Computed values

Crystal, Space group, Case, Theory, Remark, Result
Cu (copper), Fm-3m, "suspended (111)-oriented film, 1.24 nm in thickness,, 6 atomic layers, with 9 O atoms/nm² adsorbed in an ordered layer on the top face, 300 K, current along [1-21]", DFT-r2SCAN, "not checked against measurements; magnetic here, unlike the bulk, perhaps spuriously; functionals differ widely on its moments", "ballistic conductance normalised to width 13.3 G₀/nm; Sharvin conductance per unit area 0.835 ×10¹⁵ S/m²; per-area ballistic conductance ratio (G/A)/(G/A)_bulk 0.740; fraction of bulk conductivity at the same constant scattering time 0.519; ratio of majority-spin to total ballistic conductance 55 %; G_bal/G_bal,clean along the same crystal direction 0.740"
isolated neutral Y–Pt atom pair, -, "lowest electronic state found, positive if the Pt end is positive", scalar-relativistic r²SCAN, -, net electric dipole at a pair distance of 0.8 Å -4.79 D; net electric dipole at a pair distance of 0.9 Å -4.78 D; net electric dipole at a pair distance of 1 Å -5.06 D; net electric dipole at a pair distance of 1.1 Å -5.42 D; net electric dipole at a pair distance of 1.2 Å -5.70 D; net electric dipole at a pair distance of 1.3 Å -5.86 D
Si (elemental silicon), -, "bismuth at a substitutional site next to nitrogen at a substitutional site, charge 0, C3v symmetry, local vibrational mode: the only one, 2-fold degenerate", HSE06 at r²SCAN's lattice, -, "ω_harm (64-site cell, 1 k-point) 692 cm-1"
zinc blende GaN with O on 12.5% of the anion sites and compensating vacancies on 4.17% of the cation sites, -, "stress-free, Ga46N42O6 cell", HSE06 on r²SCAN+rVV10 geometries, not checked against measurements, energy relative to the wurtzite-type (B4) structure 28.4 meV per formula unit
non-crystalline Al₂O₃ layer over a non-crystalline InGaZnO₄ underlayer, -, Zn atom (bonded to 4 O at 1.92 to 2.06 Å; 6.7 Å into the amorphous InGaZnO4 from the interface) in a stack, DFT-HSE06, one small model of the interface, ground-state IAO charge of Zn 1.51 e
zinc-blende Si₀.₅Ge₀.₅, F-43m, "vacancy on the germanium sublattice next to a vacancy on the silicon sublattice, an ordered alloy, charge +1, spin 1/2, about Cs symmetry, nucleus: Si with 3 Ge at 2.42 to 2.54 Å, 3.65 Å from the atom with the most spin, mean of 2 alike", PBEsol on HSE06 geometries, -, atomic spin population (Voronoi partitioning) 0.019 electrons
platinum adatom on ruthenium (0001), -, -, RPBE, the same calculation in r2SCAN+rVV10 missed its lab check on metal adatoms, ΔE_ads from the free atom (negative = exothermic) -4.638 eV
4H-SiC, P63mc, "Ca on Si's site, 4H polytype, quasi-cubic (k) Si site, charge +1, 3 unpaired electrons, no free-carrier scattering, averaged over directions", r²SCAN + T-matrix and Boltzmann transport, this method missed its lab check on dopants that give free carriers; the defect's scattering is probably a little low; leaves out scattering by the defect's spin or reorientation, defect density threshold for 10% suppression of κ_ph at T = 300 K 1.4e+18 cm⁻³; defect density threshold for 50% suppression of κ_ph at T = 300 K 4.2e+19 cm⁻³
N on O's site in amorphous InGaZnO4 (cooled at 270 K/ps), -, "at an O site originally bonded to Ga at 1.87 Å, Ga at 1.92 Å, In at 2.18 Å, Zn at 2.22 Å, Fermi level at the conduction band minimum, against ½N2 and ½O2", DFT-r2SCAN, "a learned potential made the glass; not checked against measurements, and a related check on crystals missed; one site in one model; may include the glass's own relaxation", "E_form, charge state +1 5.58 eV; E_form, charge state -1 4.11 eV"
TiN(001)/a-HfO₂/TiN(001) stack with 5.2 extra O atoms per nm², -, "interstitial Cl (2.3 Å into the amorphous HfO2 from the electrode's outer plane; nearest its centre are Cl at 0.0 Å, Ti at 2.4 Å and Hf at 2.6 Å) in a stack", PBEsol on r²SCAN geometries, "atoms' shifts narrowly missed their lab check; one small model of the interface; the stack has a lower, rebuilt form; includes a wider rearrangement of the stack", "defect-induced O 1s BE shift without final-state effects (mean of 2 atoms 3.3 Å from the defect center, higher signed value of the 2 site types there) 0.06 eV; initial-state contribution to the defect-induced Ti 2p binding-energy shift of an atom 3.5 Å from the defect's center 0.36 eV"
α-quartz silicon(IV) oxide, -, "substitutional magnesium on the silicon site next to substitutional nitrogen on the oxygen site, charge +1, spin 1, about C1 symmetry, nucleus: Si with 4 O at 1.59 to 1.83 Å, 2.92 Å from the atom with the most spin", DFT-HSE06, the isotropic part lacks core polarization, isotropic hyperfine interaction with the ²⁹Si nucleus -14.6 MHz; b(²⁹Si) (A∥ = a + 2b) -1.87 MHz
polar orthorhombic (Pca21) Hf0.5Zr0.5O2 with Mn on 9.38% of the cation sites and compensating vacancies on 4.69% of the O sites, -, "stress-free, one quasi-random Zr15Hf14Mn3O61 cell", DFT-r2SCAN, not checked against measurements, a 5.230 Å; unit-cell edge b 5.060 Å; lattice parameter c 5.091 Å